Computed values

With PBEsol+D3(BJ), we obtain for Cu3Mg2Si (P63/mmc) a computed band gap of 0.00 eV.